DFT results

According to r2SCAN, Y2PtAl3 (space group P63/mmc) has an average volume of yttrium atoms by Bader partitioning of 16.2 Å³, an average volume of platinum atoms by Bader partitioning of 34.1 Å³ and an average volume of aluminum atoms by Bader partitioning of 16.4 Å³.